CrY2O6 [C2/c], p-type carriers / r²SCAN + SOC / Seebeck coefficient at 300 K and a carrier concentration of 1e+18 cm⁻³ 763 uV/K / Seebeck coefficient at 300 K and a carrier concentration of 1e+19 cm⁻³ 565 uV/K / Seebeck coefficient at 300 K and a carrier concentration of 1e+20 cm⁻³ 368 uV/K / Seebeck coefficient at 300 K and a carrier concentration of 1e+21 cm⁻³ 181 uV/K
CuLaBaO3 [Cmcm], n-type conduction / HSE06 + SOC / Seebeck coefficient at 300 K and a carrier concentration of 1e+18 cm⁻³ -608 uV/K / Seebeck coefficient at 300 K and a carrier concentration of 1e+19 cm⁻³ -410 uV/K / Seebeck coefficient at 300 K and a carrier concentration of 1e+20 cm⁻³ -212 uV/K / Seebeck coefficient at 300 K and a carrier concentration of 1e+21 cm⁻³ -47 uV/K
MgBaTe2O7 [Ama2], p-type carriers / r²SCAN + SOC / Seebeck coefficient at 300 K and a carrier concentration of 1e+18 cm⁻³ 655 uV/K / Seebeck coefficient at 300 K and a carrier concentration of 1e+19 cm⁻³ 457 uV/K / Seebeck coefficient at 300 K and a carrier concentration of 1e+20 cm⁻³ 260 uV/K / Seebeck coefficient at 300 K and a carrier concentration of 1e+21 cm⁻³ 70 uV/K
Sr2Ba2As2O [I4/mmm], n-type conduction / r²SCAN + SOC (remark: The undoped crystal's own electrons and holes change the coefficient by 10 μV/K or more up to 10¹⁸ per cm³ at 900 K, and the second set's often at heavier doping and lower temperature too. Those values hang on the gap, and on giving electrons and holes the same relaxation time. r2SCAN usually makes a gap too narrow. HSE06 gives these bands a gap of 1.07 eV) / Seebeck coefficient at 300 K and a carrier concentration of 1e+18 cm⁻³ -349 uV/K / Seebeck coefficient at 300 K and a carrier concentration of 1e+19 cm⁻³ -166 uV/K / Seebeck coefficient at 300 K and a carrier concentration of 1e+20 cm⁻³ -50 uV/K
AuLi3O3 [P42/mnm], n-type conduction / HSE06 + SOC / Seebeck coefficient at 300 K and a carrier concentration of 1e+18 cm⁻³ -625 uV/K / Seebeck coefficient at 300 K and a carrier concentration of 1e+19 cm⁻³ -428 uV/K / Seebeck coefficient at 300 K and a carrier concentration of 1e+20 cm⁻³ -236 uV/K / Seebeck coefficient at 300 K and a carrier concentration of 1e+21 cm⁻³ -86 uV/K
SrBaAs2 [P-62m], p-type carriers / HSE06 + SOC / Seebeck coefficient at 300 K and a carrier concentration of 1e+18 cm⁻³ 441 uV/K / Seebeck coefficient at 300 K and a carrier concentration of 1e+19 cm⁻³ 248 uV/K / Seebeck coefficient at 300 K and a carrier concentration of 1e+20 cm⁻³ 94 uV/K / Seebeck coefficient at 300 K and a carrier concentration of 1e+21 cm⁻³ 34 uV/K
orthorhombic SnCa2, n-type conduction / r²SCAN + SOC (remark: The undoped crystal's own electrons and holes change the coefficient by 10 μV/K or more up to 10¹⁹ per cm³ at 600 K and up to 10²⁰ at 900 K, and the second set's often at heavier doping and lower temperature too. Those values hang on the gap, and on giving electrons and holes the same relaxation time. r2SCAN usually makes a gap too narrow. HSE06 gives these bands a gap of 0.37 eV) / Seebeck coefficient at 300 K and a carrier concentration of 1e+18 cm⁻³ -406 uV/K / Seebeck coefficient at 300 K and a carrier concentration of 1e+19 cm⁻³ -229 uV/K / Seebeck coefficient at 300 K and a carrier concentration of 1e+20 cm⁻³ -120 uV/K / Seebeck coefficient at 300 K and a carrier concentration of 1e+21 cm⁻³ -36 uV/K
Zn3CdSe4 [P-43m], p-type carriers / HSE06 + SOC / Seebeck coefficient at 300 K and a carrier concentration of 1e+18 cm⁻³ 508 uV/K / Seebeck coefficient at 300 K and a carrier concentration of 1e+19 cm⁻³ 312 uV/K / Seebeck coefficient at 300 K and a carrier concentration of 1e+20 cm⁻³ 138 uV/K / Seebeck coefficient at 300 K and a carrier concentration of 1e+21 cm⁻³ 44 uV/K
K2OHBr [P21/m], n-type conduction / r²SCAN + SOC / Seebeck coefficient at 300 K and a carrier concentration of 1e+18 cm⁻³ -385 uV/K / Seebeck coefficient at 300 K and a carrier concentration of 1e+19 cm⁻³ -196 uV/K / Seebeck coefficient at 300 K and a carrier concentration of 1e+20 cm⁻³ -60 uV/K
ZrGe2F8 [C2/m], n-type conduction / r²SCAN + SOC / Seebeck coefficient at 300 K and a carrier concentration of 1e+18 cm⁻³ -712 uV/K / Seebeck coefficient at 300 K and a carrier concentration of 1e+19 cm⁻³ -513 uV/K / Seebeck coefficient at 300 K and a carrier concentration of 1e+20 cm⁻³ -315 uV/K / Seebeck coefficient at 300 K and a carrier concentration of 1e+21 cm⁻³ -121 uV/K
Cu3AsO4 [I-42m], p-type carriers / r²SCAN + SOC (remark: The undoped crystal's own electrons and holes change the coefficient by 10 μV/K or more up to 10²¹ per cm³ at 300 K, up to 10²¹ at 600 K and up to 10²¹ at 900 K, and the second set's often at heavier doping and lower temperature too. Those values, of which some even have their sign reversed, hang on the overlap, and on giving electrons and holes the same relaxation time. r2SCAN can close a real gap. HSE06 gives these bands a gap of 0.39 eV) / Seebeck coefficient at 300 K and a carrier concentration of 1e+18 cm⁻³ -17 uV/K / Seebeck coefficient at 300 K and a carrier concentration of 1e+19 cm⁻³ -16 uV/K / Seebeck coefficient at 300 K and a carrier concentration of 1e+20 cm⁻³ -13 uV/K / Seebeck coefficient at 300 K and a carrier concentration of 1e+21 cm⁻³ 15 uV/K
MgAgF3 [R-3c], p-type carriers / r²SCAN + SOC (remark: The holes are so heavy that they may hop rather than move in bands, which the calculation assumes) / Seebeck coefficient at 300 K and a carrier concentration of 1e+18 cm⁻³ 875 uV/K / Seebeck coefficient at 300 K and a carrier concentration of 1e+19 cm⁻³ 677 uV/K / Seebeck coefficient at 300 K and a carrier concentration of 1e+20 cm⁻³ 478 uV/K / Seebeck coefficient at 300 K and a carrier concentration of 1e+21 cm⁻³ 281 uV/K